α-cristobalite SiO2(101) with 4.9 single silanols per nm², reaction O-H* + MoCl5 → O-MoCl4* + HCl at a full inhibitor layer of (dimethylamino)trimethylsilane (bound by SiMe3(NMe2) + H* → SiC3H9* + C2H7N; 2.5 per nm²), 1.63 nm² cell
functional: optB88-vdW//r2SCAN+rVV10
remark: not checked against measurements
transition-state energy (relative to the separated reactants): 1.31 eV
activation barrier (from the adsorbed state): 1.94 eV
shift of the transition-state energy by the inhibitor (inhibited less uninhibited surface, each at its best site): 2.34 eV
reaction energy (from the separated reactants to the adsorbed products): 0.80 eV
reaction energy (from the separated reactants to the separated products): 0.42 eV

bare W(110), reaction LaCp3 → C15H14La* + H* (by C-H scission; LaCp3 = tris(cyclopentadienyl)lanthanum) at a full inhibitor layer of aniline (bound by aniline → C6H6N* + ½ H2; 2.7 per nm²), 1.48 nm² cell
functional: rev-vdW-DF2//r2SCAN+rVV10
remark: not checked against measurements; an unconfirmed saddle; the inhibitors move aside, over an unknown barrier
transition-state energy (relative to the separated reactants): 0.32 eV
activation barrier (from the adsorbed state): 1.31 eV
shift of the transition-state energy by the inhibitor (inhibited less uninhibited surface, each at its best site): 3.28 eV

Cu (111), bare, reaction [C6H6N]* + TiBr4 → Br* + [C6H6N]TiBr3 at a full inhibitor layer of aniline (bound by aniline → C6H6N* + ½ H2; 5.4 per nm²), in-plane cell area 1.48 nm²
functional: rev-vdW-DF2//r2SCAN+rVV10
remark: not checked against measurements; a lower path may exist; from a constrained structure, not a true saddle
transition-state energy (relative to the separated reactants): 5.68 eV
activation barrier (from the adsorbed state): 6.07 eV

bare TiN(100) slab, reaction AlHMe2 → C2H6Al* + H* (by C-H scission, on the surface's metal atoms; AlHMe2 = hydridodimethylaluminium) at a full inhibitor layer of butanethiol (bound by BuSH → C4H9S* + ½ H2; 5.6 per nm²), less one molecule per cell,, in-plane cell area 1.78 nm²
functional: rev-vdW-DF2//r2SCAN+rVV10
remark: not checked against measurements; from a constrained structure, not a true saddle; the inhibitors move aside, over an unknown barrier; the reference layer relaxed to a lower form
transition-state energy (relative to the separated reactants): 0.34 eV
activation barrier (from the adsorbed state): 1.24 eV
shift of the transition-state energy by the inhibitor (inhibited less uninhibited surface, each at its best site): 0.72 eV

amorphous HfO2 with 6.7 OH/nm², reaction O-H* + InMe3 → O-InMe2* + CH4 (InMe3 = trimethylindium) at a full inhibitor layer of aniline (bound by aniline + OH* → C6H6N* + H2O; 4.2 per nm²), less one molecule per cell,, in-plane cell area 1.19 nm²
functional: HSE06-D3(BJ)//r2SCAN+rVV10
remark: not checked against measurements; one patch of a glass that a learned potential made
transition-state energy (relative to the separated reactants): -0.36 eV
activation barrier (from the adsorbed state): 0.47 eV
shift of the transition-state energy by the inhibitor (inhibited less uninhibited surface, each at its best site): 0.48 eV
reaction energy (from the separated reactants to the adsorbed products): -2.13 eV
reaction energy (from the separated reactants to the separated products): -1.93 eV

Ru (0001), bare, reaction AlH3(NMe3) → AlH2(NMe3)* + H* (AlH3(NMe3) = trihydrido(trimethylamine)aluminium) at a full inhibitor layer of butanethiol (bound by BuSH → C4H9S* + ½ H2; 5.7 per nm²), less one molecule per cell,, in-plane cell area 1.57 nm²
functional: rev-vdW-DF2//r2SCAN+rVV10
remark: not checked against measurements; from a constrained structure, not a true saddle; other bonds change too; the top may be a constrained point on the way into the layer
transition-state energy (relative to the separated reactants): 0.02 eV
shift of the transition-state energy by the inhibitor (inhibited less uninhibited surface, each at its best site): 4.01 eV